According to harmonic transition-state theory on r2SCAN+rVV10//rev-vdW-DF2, dissociation of adsorbed C2H6 into 2 adsorbed CH3 on Mo(111) (remark: the same calculation in rev-vdW-DF2 missed its lab check on barriers) has a log10 of the forward rate constant in s⁻¹ (200 °C) of -6.6, a log10 of the forward rate constant in s⁻¹ (300 °C) of -3.3, a log10 of the forward rate constant in s⁻¹ (400 °C) of -0.9, a log10 of the backward rate constant in s⁻¹ (300 °C, per site at unit coverages) of -8.5 and a log10 of the reaction probability per collision from the gas (300 °C) of -14.3.